Relaxed structures from a DFT study of an ordered monolayer of the phosphonic acid C4H11O3P (R-PO(OH)2 → RPO3H* + ½ H2, R = butyl) on bare ZrN(100)

They can include metastable forms, forms that only their symmetry keeps from distorting, and reference structures, such as a clean host or a free molecule. Many lattices were held, and may come from another functional. Learned potentials proposed many of the starting structures, and made any amorphous part.

A slab (4 C, 10 H, 8 N, 3 O, 1 P and 8 Zr atoms), relaxed in rev-vdW-DF2 with the first 8 atoms held:
34
Lattice="4.4883 0.8977 0 -0.8977 4.4883 0 0 0 36" pbc="T T F"
N 0 0 1
Zr 2.244 0.449 1
Zr -0.449 2.244 1
N 1.795 2.693 1
Zr 0 0 3.289
N 2.244 0.449 3.289
N -0.449 2.244 3.289
Zr 1.795 2.693 3.289
N 4.487 0.899 5.642
Zr -0.448 2.246 5.571
N 1.798 2.691 5.648
Zr 1.346 4.935 5.579
N -0.439 2.264 7.825
Zr 1.794 2.691 7.918
Zr -0.893 4.487 7.916
N 1.334 4.919 7.851
O 4.218 1.111 10.026
O 2.057 2.537 10.146
P 3.06 1.615 10.888
H 1.562 3.999 10.95
O 1.418 4.834 11.495
H -0.449 2.584 11.933
C 3.714 2.496 12.314
H 0.14 1.052 12.605
H 1.828 3.146 13.189
C 2.763 2.656 13.507
H 2.487 1.658 13.896
H 3.718 4.463 14.206
C 3.403 3.486 14.623
H -0.158 2.09 14.963
H 1.56 4.258 15.503
C 2.469 3.713 15.811
H 2.145 2.754 16.251
H 2.961 4.298 16.605

A slab (4 C, 10 H, 8 N, 3 O, 1 P and 8 Zr atoms), relaxed in rev-vdW-DF2 with the first 8 atoms held:
34
Lattice="4.4883 0.8977 0 -0.8977 4.4883 0 0 0 36" pbc="T T F"
N 0 0 1
Zr 2.244 0.449 1
Zr -0.449 2.244 1
N 1.795 2.693 1
Zr 0 0 3.289
N 2.244 0.449 3.289
N -0.449 2.244 3.289
Zr 1.795 2.693 3.289
N 4.487 0.897 5.645
Zr -0.447 2.245 5.579
N 1.797 2.691 5.644
Zr 1.345 4.935 5.571
N -0.436 2.262 7.849
N 1.333 4.919 7.823
Zr 1.798 2.695 7.911
Zr -0.896 4.483 7.924
O 4.183 1.06 10.044
O 2.043 2.514 10.121
P 3.278 1.962 10.884
H 0.503 2.43 10.906
O -0.319 2.247 11.459
H 1.306 4.664 11.957
C 2.644 1.115 12.34
H 1.8 1.717 12.72
H 3.614 4.769 13.064
C 3.652 0.843 13.461
H 4.039 1.804 13.846
H 1.693 3.599 14.2
C 2.109 4.542 14.604
H 2.141 0.621 14.995
H -0.546 2.751 15.381
C 3.079 4.23 15.743
H 3.471 5.156 16.196
H 2.589 3.648 16.539

A slab (4 C, 10 H, 8 N, 3 O, 1 P and 8 Zr atoms), relaxed in rev-vdW-DF2 with the first 8 atoms held:
34
Lattice="4.4883 0.8977 0 -0.8977 4.4883 0 0 0 36" pbc="T T F"
N 0 0 1
Zr 2.244 0.449 1
Zr -0.449 2.244 1
N 1.795 2.693 1
Zr 0 0 3.289
N 2.244 0.449 3.289
N -0.449 2.244 3.289
Zr 1.795 2.693 3.289
Zr 2.246 0.45 5.571
Zr -0.448 2.242 5.579
N 1.795 2.694 5.646
N -0.895 4.486 5.643
N 2.254 0.469 7.823
Zr 1.8 2.693 7.925
N 4.03 3.123 7.852
Zr 3.59 5.382 7.909
O 1.533 2.923 10.044
O -0.646 4.315 10.121
H -0.221 1.269 10.886
P 0.343 3.39 10.884
O -0.386 2.097 11.44
H 2.38 0.648 11.904
C 0.873 4.319 12.332
H 0.873 0.312 12.759
H 2.306 2.803 12.952
C 1.644 3.55 13.416
H 2.32 4.264 13.923
H 0.107 2.139 13.993
C 0.759 2.888 14.472
H 0.084 3.647 14.912
H 2.277 1.483 15.17
C 1.585 2.237 15.582
H 2.195 2.987 16.114
H 0.945 1.734 16.324

A slab (8 C, 20 H, 20 N, 6 O, 2 P and 20 Zr atoms), relaxed in rev-vdW-DF2 with the first 20 atoms held:
76
Lattice="0 11.6696 0 -4.4883 -0.8977 0 0 0 36" pbc="T T F"
Zr -2.244 -0.449 1
N 0 0 1
N -2.693 1.795 1
Zr -0.449 2.244 1
Zr -3.142 4.04 1
N -0.898 4.488 1
N -3.591 6.284 1
Zr -1.346 6.732 1
Zr -4.04 8.528 1
N -1.795 8.977 1
N -2.244 -0.449 3.289
Zr 0 0 3.289
Zr -2.693 1.795 3.289
N -0.449 2.244 3.289
N -3.142 4.04 3.289
Zr -0.898 4.488 3.289
Zr -3.591 6.284 3.289
N -1.346 6.732 3.289
N -4.04 8.528 3.289
Zr -1.795 8.977 3.289
N -2.694 1.793 5.617
Zr -0.45 2.246 5.573
Zr -3.149 4.057 5.561
N -0.901 4.493 5.635
N -3.59 6.288 5.647
Zr -1.344 6.741 5.59
Zr -4.034 8.519 5.584
N -4.488 10.767 5.614
Zr -2.241 11.198 5.558
N -1.79 8.971 5.667
N -2.259 -0.439 7.816
Zr -2.696 1.788 7.778
N -3.159 4.017 7.815
N -4.021 8.522 7.849
Zr -0.003 0.009 7.852
N -0.452 2.243 7.873
Zr -0.894 4.467 7.898
Zr -3.583 6.282 7.914
N -1.332 6.752 7.87
Zr -1.791 8.994 7.954
O -1.211 4.551 10.028
O -3.361 6.023 10.133
O -1.678 9.449 10.124
O -0.183 11.547 10.069
H -3.428 -0.343 10.661
P -1.299 10.766 10.803
O -2.539 0.089 10.928
P -2.141 5.425 10.874
H -0.446 6.798 10.972
O -1.263 6.587 11.518
H -3.397 3.663 11.724
H -3.322 8.705 12.092
C -2.763 4.418 12.226
H -0.924 3.281 12.389
H -0.112 8.472 12.538
C -0.772 10.525 12.51
C -4.185 8.569 12.769
H -0.434 11.523 12.849
H -3.437 5.027 12.852
C -1.673 3.737 13.062
H -1.683 10.296 13.091
H -2.715 1.874 13.345
H -1.141 4.497 13.663
H -1.879 7.494 13.902
C -2.247 2.652 13.976
C -3.729 8.61 14.232
H -0.351 1.62 14.294
H -3.279 9.6 14.444
H -3.219 6.512 14.529
H -3.059 3.081 14.593
C -2.737 7.503 14.592
C -1.192 2.022 14.884
H -0.128 9.438 14.889
H -1.611 1.195 15.479
H -0.774 2.764 15.584
H -2.358 7.62 15.619

A slab (8 C, 20 H, 20 N, 6 O, 2 P and 20 Zr atoms), relaxed in rev-vdW-DF2 with the first 20 atoms held:
76
Lattice="0 11.6696 0 -4.4883 -0.8977 0 0 0 36" pbc="T T F"
Zr -2.244 -0.449 1
N 0 0 1
N -2.693 1.795 1
Zr -0.449 2.244 1
Zr -3.142 4.04 1
N -0.898 4.488 1
N -3.591 6.284 1
Zr -1.346 6.732 1
Zr -4.04 8.528 1
N -1.795 8.977 1
N -2.244 -0.449 3.289
Zr 0 0 3.289
Zr -2.693 1.795 3.289
N -0.449 2.244 3.289
N -3.142 4.04 3.289
Zr -0.898 4.488 3.289
Zr -3.591 6.284 3.289
N -1.346 6.732 3.289
N -4.04 8.528 3.289
Zr -1.795 8.977 3.289
Zr -2.247 -0.44 5.577
Zr -0.447 2.238 5.579
Zr -3.141 4.021 5.569
N -0.899 4.483 5.629
N -3.59 6.284 5.62
Zr -1.346 6.731 5.577
Zr -4.041 8.546 5.564
N -1.794 8.982 5.623
N -0.003 0.005 5.651
N -2.691 1.791 5.653
N -2.259 -0.436 7.837
N -0.434 2.232 7.837
N -3.163 4.049 7.842
Zr -3.591 6.286 7.782
N -4.019 8.52 7.835
Zr -2.697 1.794 7.935
Zr -0.906 4.499 7.88
N -1.346 6.733 7.882
Zr -1.787 8.967 7.868
Zr -4.485 10.771 7.93
O -2.534 2.12 10.092
O -1.082 4.274 10.087
O -1.603 9.177 10.077
O -0.15 11.326 10.09
H -2.902 8.601 10.725
P -2.093 3.377 10.845
H -4.225 3.937 10.807
P -0.551 10.041 10.815
O -3.778 8.227 11.092
O -3.359 4.256 11.229
H -0.464 2.255 12.107
H -2.206 10.942 12.236
C -1.283 2.942 12.394
C -1.239 10.44 12.431
H -0.808 3.868 12.766
H -2.03 8.459 12.856
H -0.572 11.192 12.89
H -2.649 1.411 13.118
C -1.412 9.226 13.354
C -2.169 2.337 13.485
H -0.427 8.762 13.534
H -2.987 3.041 13.721
H -0.595 1.282 14.528
H -3.025 10.108 14.491
C -2.06 9.601 14.687
C -1.369 2.04 14.756
H -0.817 2.951 15.049
H -2.964 7.663 15.11
H -1.425 10.342 15.207
C -2.291 8.392 15.592
H -2.8 0.663 15.666
H -1.342 7.874 15.807
C -2.231 1.569 15.925
H -2.957 2.346 16.216
H -2.74 8.684 16.553
H -1.617 1.338 16.81

A slab (8 C, 20 H, 20 N, 6 O, 2 P and 20 Zr atoms), relaxed in rev-vdW-DF2 with the first 20 atoms held:
76
Lattice="-3.5906 6.2836 0 -6.2836 -3.5906 0 0 0 36" pbc="T T F"
Zr -6.732 -1.347 1
N -4.488 -0.898 1
Zr -2.244 -0.449 1
N 0 0 1
N -7.181 0.898 1
Zr -4.937 1.346 1
N -2.693 1.795 1
Zr -7.63 3.142 1
N -5.386 3.591 1
Zr -3.142 4.04 1
N -6.732 -1.347 3.289
Zr -4.488 -0.898 3.289
N -2.244 -0.449 3.289
Zr 0 0 3.289
Zr -7.181 0.898 3.289
N -4.937 1.346 3.289
Zr -2.693 1.795 3.289
N -7.63 3.142 3.289
Zr -5.386 3.591 3.289
N -3.142 4.04 3.289
Zr -6.719 -1.349 5.578
N -4.485 -0.898 5.633
Zr -2.245 -0.461 5.576
N -0.002 0.003 5.643
Zr -4.955 1.346 5.577
N -2.695 1.797 5.627
Zr -7.634 3.14 5.582
N -5.384 3.588 5.619
Zr -3.135 4.056 5.577
N -7.184 0.896 5.652
N -6.743 -1.361 7.85
N -2.264 -0.433 7.848
N -4.928 1.36 7.841
Zr -2.699 1.793 7.778
Zr -6.28 -3.589 7.926
Zr -4.491 -0.907 7.897
Zr -7.173 0.893 7.937
N -7.632 3.138 7.884
Zr -5.388 3.608 7.862
N -3.119 4.029 7.852
O -4.636 -0.742 10.132
O -6.796 0.709 10.111
O -5.215 3.884 10.061
O -3.802 6.05 10.079
H -4.865 2.522 10.577
P -5.475 0.374 10.804
O -4.501 1.622 10.904
P -4.676 5.09 10.878
H -3.183 -0.607 10.951
O -2.342 -0.458 11.499
H -3.007 3.744 11.833
C -3.745 4.442 12.272
H -7.308 -1.553 12.437
H -5.664 -2.203 12.475
C -5.736 -0.042 12.538
H -3.166 5.275 12.706
H -5.338 3.075 12.843
C -6.312 -1.412 12.896
H -6.377 0.766 12.941
H -4.743 0.08 13.009
C -4.611 3.746 13.331
H -3.245 2.139 13.759
H -5.205 4.503 13.87
C -3.767 2.938 14.317
C -6.407 -1.542 14.422
H -1.655 0.495 14.419
H -2.977 3.59 14.737
H -3.594 6.169 14.684
H -7.032 -0.714 14.806
H -5.401 -1.387 14.856
C -0.691 0.717 14.907
H -5.389 1.682 15.066
C -4.59 2.335 15.455
H -0.855 0.725 15.997
H -3.965 1.731 16.131
H -5.071 3.126 16.056

A slab (8 C, 20 H, 20 N, 6 O, 2 P and 20 Zr atoms), relaxed in rev-vdW-DF2 with the first 20 atoms held:
76
Lattice="0 11.6696 0 -4.4883 -0.8977 0 0 0 36" pbc="T T F"
Zr -2.244 -0.449 1
N 0 0 1
N -2.693 1.795 1
Zr -0.449 2.244 1
Zr -3.142 4.04 1
N -0.898 4.488 1
N -3.591 6.284 1
Zr -1.346 6.732 1
Zr -4.04 8.528 1
N -1.795 8.977 1
N -2.244 -0.449 3.289
Zr 0 0 3.289
Zr -2.693 1.795 3.289
N -0.449 2.244 3.289
N -3.142 4.04 3.289
Zr -0.898 4.488 3.289
Zr -3.591 6.284 3.289
N -1.346 6.732 3.289
N -4.04 8.528 3.289
Zr -1.795 8.977 3.289
Zr -2.25 -0.44 5.583
N -2.697 1.791 5.644
Zr -0.452 2.237 5.589
Zr -3.136 4.022 5.563
N -0.895 4.483 5.639
N -3.591 6.285 5.619
Zr -1.345 6.729 5.575
Zr -4.042 8.549 5.557
N -1.795 8.982 5.614
N -0.005 0.006 5.664
N -2.262 -0.443 7.847
N -3.126 4.061 7.819
Zr -3.588 6.292 7.781
N -4.024 8.519 7.813
Zr -2.703 1.796 7.909
N -0.465 2.225 7.868
Zr -0.903 4.509 7.904
N -1.343 6.734 7.877
Zr -1.791 8.968 7.851
Zr -0.003 11.654 7.951
O -0.589 4.404 10.04
O -2.942 2.028 10.129
O -1.597 9.108 10.07
O -0.096 11.2 10.112
H -2.832 8.424 10.651
P -0.472 9.885 10.794
H -1.416 2.125 10.907
P -4.18 2.587 10.874
O -3.725 7.987 10.899
O -0.578 2.297 11.442
H -2.952 4.287 11.93
H -1.48 5.854 11.862
H -2.929 11.014 12.106
C -3.574 3.463 12.322
H -0.212 6.896 12.489
C -0.968 10.132 12.507
H -1.68 0.497 12.575
H -2.889 2.768 12.836
C -0.931 6.109 12.784
C -2.07 11.158 12.786
H -1.265 9.13 12.866
H -0.051 10.396 13.062
C -0.157 4.888 13.288
H -2.554 7.426 13.436
H -0.861 4.074 13.54
C -1.895 6.643 13.844
H -4.39 0.495 13.92
H -4.144 4.256 14.238
H -2.546 5.839 14.227
C -2.527 11.072 14.248
H -2.948 10.066 14.436
C -3.547 0.474 14.63
H -3.086 1.475 14.624
H -1.35 7.062 14.707
H -1.642 11.15 14.908
H -3.951 0.305 15.641

A slab (4 C, 10 H, 12 N, 3 O, 1 P and 12 Zr atoms), relaxed in rev-vdW-DF2 with the first 12 atoms held:
42
Lattice="-3.5906 6.2836 0 -4.4883 -0.8977 0 0 0 36" pbc="T T F"
Zr -2.244 -0.449 1
N 0 0 1
Zr -4.937 1.347 1
N -2.693 1.795 1
N -5.386 3.591 1
Zr -3.142 4.04 1
N -2.244 -0.449 3.289
Zr 0 0 3.289
N -4.937 1.347 3.289
Zr -2.693 1.795 3.289
Zr -5.386 3.591 3.289
N -3.142 4.04 3.289
Zr -2.245 -0.446 5.579
Zr -4.937 1.358 5.563
N -2.691 1.794 5.646
N -5.387 3.592 5.629
Zr -3.14 4.024 5.564
N -3.591 6.283 5.62
N -4.917 1.337 7.833
N -3.16 4.047 7.842
Zr -3.59 6.283 7.785
N -2.245 -0.446 7.897
Zr -2.692 1.787 7.922
Zr -5.391 3.595 7.88
O -2.511 2.11 10.078
O -5.554 3.358 10.108
P -2.101 3.37 10.845
H -4.246 3.905 10.784
O -3.371 4.265 11.169
H -4.041 1.148 11.662
H -0.846 0.87 11.897
C -4.86 0.864 12.346
C -5.893 1.996 12.437
H -5.455 2.904 12.893
H -2.45 -0.4 12.964
H -2.252 2.593 13.078
H -7.348 4.726 13.277
C -3.277 -0.641 13.653
C -4.289 0.503 13.72
H -3.821 1.4 14.168
H -5.119 0.226 14.397
H -6.434 5.427 14.643

A slab (4 C, 10 H, 12 N, 3 O, 1 P and 12 Zr atoms), relaxed in rev-vdW-DF2 with the first 12 atoms held:
42
Lattice="-3.5906 6.2836 0 -4.4883 -0.8977 0 0 0 36" pbc="T T F"
Zr -2.244 -0.449 1
N 0 0 1
Zr -4.937 1.347 1
N -2.693 1.795 1
N -5.386 3.591 1
Zr -3.142 4.04 1
N -2.244 -0.449 3.289
Zr 0 0 3.289
N -4.937 1.347 3.289
Zr -2.693 1.795 3.289
Zr -5.386 3.591 3.289
N -3.142 4.04 3.289
Zr -2.244 -0.448 5.578
N 0 0 5.617
Zr -4.942 1.358 5.562
N -2.694 1.793 5.642
N -5.385 3.592 5.636
Zr -3.137 4.027 5.567
Zr 0 0 7.779
N -4.952 1.332 7.829
N -3.128 4.054 7.85
N -2.243 -0.447 7.894
Zr -2.691 1.787 7.915
Zr -5.383 3.597 7.895
O -2.986 1.979 10.062
O -5.141 3.433 10.123
P -3.876 2.929 10.865
H -6.606 3.361 10.877
O -3.02 4.186 11.334
H -2.119 0.518 11.837
H -5.155 1.33 12.01
H -3.452 -0.469 12.425
C -4.461 2.115 12.361
C -2.692 0.267 12.746
H -5.073 2.862 12.898
C -3.392 1.518 13.288
H -4.781 5.088 13.364
H -2.644 2.292 13.54
C -5.363 5.919 13.79
H -1.048 0.371 14.182
H -3.888 1.258 14.242
H -5.939 5.535 14.649

A slab (4 C, 10 H, 12 N, 3 O, 1 P and 12 Zr atoms), relaxed in rev-vdW-DF2 with the first 12 atoms held:
42
Lattice="-3.5906 6.2836 0 -4.4883 -0.8977 0 0 0 36" pbc="T T F"
Zr -2.244 -0.449 1
N 0 0 1
Zr -4.937 1.347 1
N -2.693 1.795 1
N -5.386 3.591 1
Zr -3.142 4.04 1
N -2.244 -0.449 3.289
Zr 0 0 3.289
N -4.937 1.347 3.289
Zr -2.693 1.795 3.289
Zr -5.386 3.591 3.289
N -3.142 4.04 3.289
Zr -2.249 -0.436 5.56
Zr -4.932 1.334 5.568
N -2.691 1.798 5.64
N -5.385 3.59 5.616
Zr -3.141 4.039 5.577
N -3.592 6.281 5.639
Zr -5.386 3.591 7.778
N -5.849 5.821 7.827
N -4.924 1.362 7.853
Zr -2.689 1.801 7.902
N -3.14 4.039 7.892
Zr -3.588 6.276 7.908
O -0.288 0.171 10.048
O -2.445 1.63 10.14
P -1.195 1.085 10.875
H -3.94 1.523 10.941
O -4.823 1.413 11.419
H -6.15 5.763 11.865
H -3.646 5.118 12.203
C -1.78 0.139 12.292
H -2.289 0.816 13
C -4.289 5.576 12.976
H -5.539 3.837 13.199
H -3.636 6.223 13.589
H -3.169 3.131 13.707
C -4.887 4.46 13.836
C -3.821 3.574 14.479
H -5.536 4.897 14.617
H -4.276 2.749 15.048
H -3.179 4.148 15.168
